Calculated properties

1. Ruddlesden–Popper Ti₂Sr₃O₇: r2SCAN+rVV10 calculated band gap 2.36 eV; vs lab value: band gap = 3.2 eV (layered perovskite)
2. Ta6W3Re in P21/m: r2SCAN calculated band gap 0.00 eV
3. CdGa4P4S in Cm: HSE06 calculated band gap 2.43 eV
4. cubic rubidium hexaiodostannate: HSE06 calculated band gap 0.85 eV
5. indium gallium arsenide InGa₇As₈ in F4̄3m: HSE06 calculated band gap 1.06 eV
6. RbH₃P₂O₆ in P1̄: HSE06 calculated band gap 7.49 eV
7. intermetallic Fe₂Al₉ in P2₁/c: r2SCAN calculated band gap 0.00 eV
8. Ge₂Se in Cmcm: optB86b-vdW calculated band gap 0.00 eV